First-principles data

We ran DFT (r2SCAN) on Sc5Sn2Sb2 [Cmce] and found that its 5s orbital population per Sb atom (occupied states) is 1.6, its centre of gravity of the occupied Sb 5s states with respect to the Fermi energy is -9.82 eV, its 5p orbital population per Sb atom (occupied states) is 4.0 and its centre of gravity of the occupied Sb 5p states with respect to the Fermi energy is -3.00 eV. When TlCo(SO₄)₂ [C2/m] is calculated with r2SCAN+U, the 6s orbital population per Tl atom (occupied states) is 2.0, the occupied Tl 6s band centre relative to the VBM is -1.58 eV, the 6p orbital population per Tl atom (occupied states) is 0.4, the occupied Tl 6p band centre relative to the VBM is -3.66 eV, the 3d orbital population per Co atom (occupied states) is 6.8 and the occupied Co 3d band centre relative to the VBM is -4.75 eV. When C₁₈H₁₄CuN₈ [P1̄] is calculated with r2SCAN+rVV10, the 1s orbital population per H atom (occupied states) is 0.7 and the occupied H 1s band centre relative to the VBM is -5.86 eV. We ran DFT (r2SCAN) on Ru5Ir3 [Cmmm] and found that its 4d orbital population per Ru atom (occupied states) is 7.1, its centre of gravity of the occupied Ru 4d states with respect to the Fermi energy is -3.21 eV, its 5d orbital population per Ir atom (occupied states) is 7.8 and its centre of gravity of the occupied Ir 5d states with respect to the Fermi energy is -3.87 eV. We ran r2SCAN+U on Tl₂NiVF₆ [Fm3̄m] and found that its 6s orbital population per Tl atom (occupied states) is 1.9, its occupied Tl 6s band centre relative to the VBM is -4.46 eV, its 6p orbital population per Tl atom (occupied states) is 0.5, its occupied Tl 6p band centre relative to the VBM is -6.09 eV, its 3d orbital population per Ni atom (occupied states) is 8.1 and its occupied Ni 3d band centre relative to the VBM is -4.96 eV. We ran DFT (r2SCAN) on La₂Ag₂Au₃ [Cmcm] and found that its 5d orbital population per La atom (occupied states) is 2.2, its centre of gravity of the occupied La 5d states with respect to the Fermi energy is -2.60 eV, its 4f orbital population per La atom (occupied states) is 0.2, its centre of gravity of the occupied La 4f states with respect to the Fermi energy is -2.30 eV, its 4d orbital population per Ag atom (occupied states) is 9.8 and its centre of gravity of the occupied Ag 4d states with respect to the Fermi energy is -4.86 eV. When CrF₃·9H₂O [R3] is calculated with r2SCAN+U+rVV10, the 3d orbital population per Cr atom (occupied states) is 4.0, the occupied Cr 3d band centre relative to the VBM is -1.88 eV, the 2p orbital population per O atom (occupied states) is 5.0, the occupied O 2p band centre relative to the VBM is -4.05 eV, the 1s orbital population per H atom (occupied states) is 0.4 and the occupied H 1s band centre relative to the VBM is -7.04 eV. When ScMnIn5 [P4/mmm] is calculated with DFT (r2SCAN), the 3d orbital population per Sc atom (occupied states) is 2.0, the centre of gravity of the occupied Sc 3d states with respect to the Fermi energy is -1.85 eV, the 3d orbital population per Mn atom (occupied states) is 5.7, the centre of gravity of the occupied Mn 3d states with respect to the Fermi energy is -2.90 eV, the 5s orbital population per In atom (occupied states) is 1.2 and the centre of gravity of the occupied In 5s states with respect to the Fermi energy is -5.78 eV. When Ba3TiAs3 [Cmce] is calculated with r2SCAN+rVV10, the 4p orbital population per As atom (occupied states) is 4.6 and the centre of gravity of the occupied As 4p states with respect to the Fermi energy is -2.69 eV. When SiO₂ [Cm] is calculated with DFT (r2SCAN), the 3p orbital population per Si atom (occupied states) is 0.9, the occupied Si 3p band centre relative to the VBM is -4.58 eV, the 2p orbital population per O atom (occupied states) is 5.2 and the occupied O 2p band centre relative to the VBM is -2.71 eV. We ran DFT (r2SCAN) on HfTi₄Zn₅ [P4/mmm] and found that its 5d orbital population per Hf atom (occupied states) is 3.6, its centre of gravity of the occupied Hf 5d states with respect to the Fermi energy is -1.93 eV, its 3d orbital population per Ti atom (occupied states) is 3.2, its centre of gravity of the occupied Ti 3d states with respect to the Fermi energy is -1.40 eV, its 3d orbital population per Zn atom (occupied states) is 9.9 and its centre of gravity of the occupied Zn 3d states with respect to the Fermi energy is -7.35 eV. We ran r2SCAN+U+rVV10 on RbCdNiCl₆ [C2] and found that its 3p orbital population per Cl atom (occupied states) is 5.6 and its occupied Cl 3p band centre relative to the VBM is -1.48 eV. We ran r2SCAN+U on CoSc₂IrO₈ [Cmmm] and found that its 2p orbital population per O atom (occupied states) is 4.9 and its centre of gravity of the occupied O 2p states with respect to the Fermi energy is -3.06 eV. When HfMn6Sn6 [P6/mmm] is calculated with DFT (r2SCAN), the 5d orbital population per Hf atom (occupied states) is 3.2, the centre of gravity of the occupied Hf 5d states with respect to the Fermi energy is -2.01 eV, the 3d orbital population per Mn atom (occupied states) is 5.7, the centre of gravity of the occupied Mn 3d states with respect to the Fermi energy is -2.72 eV, the 5s orbital population per Sn atom (occupied states) is 1.5 and the centre of gravity of the occupied Sn 5s states with respect to the Fermi energy is -7.78 eV. When Ge2SbO6 [C2/c] is calculated with DFT (r2SCAN), the 4s orbital population per Ge atom (occupied states) is 0.5, the centre of gravity of the occupied Ge 4s states with respect to the Fermi energy is -10.15 eV, the 4p orbital population per Ge atom (occupied states) is 1.0, the centre of gravity of the occupied Ge 4p states with respect to the Fermi energy is -6.84 eV, the 5s orbital population per Sb atom (occupied states) is 1.3 and the centre of gravity of the occupied Sb 5s states with respect to the Fermi energy is -8.21 eV. When ScNi4Ga [Cmmm] is calculated with DFT (r2SCAN), the 4p orbital population per Ga atom (occupied states) is 2.7 and the centre of gravity of the occupied Ga 4p states with respect to the Fermi energy is -3.88 eV. When Pd₄Cu₄Zn [I4/mmm] is calculated with DFT (r2SCAN), the 4d orbital population per Pd atom (occupied states) is 9.5, the centre of gravity of the occupied Pd 4d states with respect to the Fermi energy is -2.71 eV, the 3d orbital population per Cu atom (occupied states) is 9.8, the centre of gravity of the occupied Cu 3d states with respect to the Fermi energy is -2.41 eV, the 3d orbital population per Zn atom (occupied states) is 10 and the centre of gravity of the occupied Zn 3d states with respect to the Fermi energy is -7.23 eV. When ScCoPtAl [F4̄3m] is calculated with DFT (r2SCAN), the 3p orbital population per Al atom (occupied states) is 2.6 and the centre of gravity of the occupied Al 3p states with respect to the Fermi energy is -3.40 eV. When Cm₃SiS₆Cl [P2₁] is calculated with DFT (r2SCAN), the per-atom curium 6d orbital population (occupied states) is 1.8, the per-atom curium 5f orbital population (occupied states) is 7.1, the centre of the filled Cm 5f band with respect to the valence band maximum is -2.57 eV, the 3p orbital population per Si atom (occupied states) is 2.1, the 3p orbital population per S atom (occupied states) is 4.6 and the occupied S 3p band centre relative to the VBM is -2.25 eV. We ran DFT (r2SCAN) on Ca₂Ag₄Zn₃Al [P4̄m2] and found that its 4d orbital population per Ag atom (occupied states) is 9.9, its centre of gravity of the occupied Ag 4d states with respect to the Fermi energy is -5.30 eV, its 3d orbital population per Zn atom (occupied states) is 10, its centre of gravity of the occupied Zn 3d states with respect to the Fermi energy is -7.56 eV, its 3p orbital population per Al atom (occupied states) is 3.0 and its centre of gravity of the occupied Al 3p states with respect to the Fermi energy is -2.70 eV. When NaPbIn₂Br₅ [Cmc2₁] is calculated with r2SCAN+rVV10, the 4p orbital population per Br atom (occupied states) is 5.4 and the occupied Br 4p band centre relative to the VBM is -2.52 eV. We ran r2SCAN+U on SnV6O12 [R-3] and found that its 5s orbital population per Sn atom (occupied states) is 0.6, its centre of gravity of the occupied Sn 5s states with respect to the Fermi energy is -8.55 eV, its 5p orbital population per Sn atom (occupied states) is 0.8, its centre of gravity of the occupied Sn 5p states with respect to the Fermi energy is -6.21 eV, its 3d orbital population per V atom (occupied states) is 3.0 and its centre of gravity of the occupied V 3d states with respect to the Fermi energy is -2.97 eV. We ran DFT (r2SCAN) on Fe19Ge12 [C2] and found that its 3d orbital population per Fe atom (occupied states) is 6.8, its centre of gravity of the occupied Fe 3d states with respect to the Fermi energy is -2.85 eV, its 4s orbital population per Ge atom (occupied states) is 1.5, its centre of gravity of the occupied Ge 4s states with respect to the Fermi energy is -9.45 eV, its 4p orbital population per Ge atom (occupied states) is 3.1 and its centre of gravity of the occupied Ge 4p states with respect to the Fermi energy is -4.12 eV. We ran r2SCAN+U on MnPdAsO₆ [C2/c] and found that its 3d orbital population per Mn atom (occupied states) is 4.9, its occupied Mn 3d band centre relative to the VBM is -3.89 eV, its 4d orbital population per Pd atom (occupied states) is 7.8, its occupied Pd 4d band centre relative to the VBM is -4.19 eV, its 4s orbital population per As atom (occupied states) is 0.7 and its occupied As 4s band centre relative to the VBM is -9.85 eV. When Cd₃SnBr₈ [R3̄m] is calculated with r2SCAN+rVV10, the 4d orbital population per Cd atom (occupied states) is 10, the occupied Cd 4d band centre relative to the VBM is -8.25 eV, the 5s orbital population per Sn atom (occupied states) is 2.0, the occupied Sn 5s band centre relative to the VBM is -4.94 eV, the 5p orbital population per Sn atom (occupied states) is 1.5 and the 4p orbital population per Br atom (occupied states) is 5.5. We ran DFT (r2SCAN) on CaIn₆Sn₅ [Immm] and found that its 5s orbital population per In atom (occupied states) is 1.4, its centre of gravity of the occupied In 5s states with respect to the Fermi energy is -4.64 eV, its 5p orbital population per In atom (occupied states) is 1.8, its centre of gravity of the occupied In 5p states with respect to the Fermi energy is -3.60 eV, its 5s orbital population per Sn atom (occupied states) is 1.6 and its centre of gravity of the occupied Sn 5s states with respect to the Fermi energy is -6.56 eV. We ran DFT (r2SCAN) on La₂Y₄Sn₃O₂ [I4/mmm] and found that its 5s orbital population per Sn atom (occupied states) is 1.3, its centre of gravity of the occupied Sn 5s states with respect to the Fermi energy is -7.44 eV, its 5p orbital population per Sn atom (occupied states) is 3.2, its centre of gravity of the occupied Sn 5p states with respect to the Fermi energy is -1.96 eV, its 2p orbital population per O atom (occupied states) is 4.9 and its centre of gravity of the occupied O 2p states with respect to the Fermi energy is -5.47 eV. We ran DFT (r2SCAN) on Mg3Ir2H12 [Cm] and found that its 5d orbital population per Ir atom (occupied states) is 8.2, its occupied Ir 5d band centre relative to the VBM is -1.82 eV, its 1s orbital population per H atom (occupied states) is 1.3 and its occupied H 1s band centre relative to the VBM is -2.91 eV. When C₁₅H₁₂Ag₂N₄O₆S [P1̄] is calculated with r2SCAN+rVV10, the 2p orbital population per N atom (occupied states) is 2.7, the occupied N 2p band centre relative to the VBM is -6.20 eV, the 1s orbital population per H atom (occupied states) is 0.7, the occupied H 1s band centre relative to the VBM is -6.25 eV, the 3p orbital population per S atom (occupied states) is 3.9 and the occupied S 3p band centre relative to the VBM is -4.21 eV. When Ca₄Ru₆O₁₉ [I23] is calculated with DFT (r2SCAN), the 4d orbital population per Ru atom (occupied states) is 5.6, the occupied Ru 4d band centre relative to the VBM is -4.42 eV, the 2p orbital population per O atom (occupied states) is 4.9 and the occupied O 2p band centre relative to the VBM is -3.43 eV. We ran DFT (r2SCAN) on CsYTe₃O₈ [R3̄] and found that its 5p orbital population per Cs atom (occupied states) is 6.0, its occupied Cs 5p band centre relative to the VBM is -6.37 eV, its 4d orbital population per Y atom (occupied states) is 1.2, its occupied Y 4d band centre relative to the VBM is -3.10 eV, its 5s orbital population per Te atom (occupied states) is 1.3 and its occupied Te 5s band centre relative to the VBM is -7.94 eV. We ran DFT (r2SCAN) on AgZn₂ [Cm] and found that its 4d orbital population per Ag atom (occupied states) is 9.9, its centre of gravity of the occupied Ag 4d states with respect to the Fermi energy is -5.40 eV, its 3d orbital population per Zn atom (occupied states) is 10 and its centre of gravity of the occupied Zn 3d states with respect to the Fermi energy is -7.79 eV.